r²SCAN gives Ga solute in hexagonal WC in P-6m2, hexagonal (chemical-potential range limited by precipitation of the pure elements or by vacancies forming spontaneously, without other compounds as competing phases) (remark: this method missed its lab check) an equilibrium activation energy of diffusion by W vacancies, from its most stable site (W-rich) of 9.02 eV, an equilibrium activation energy of diffusion by C vacancies, from its most stable site (W-rich) of 6.00 eV, an equilibrium activation energy of diffusion by W vacancies, from its most stable site (C-rich) of 8.56 eV and an equilibrium activation energy of diffusion by C vacancies, from its most stable site (C-rich) of 7.38 eV.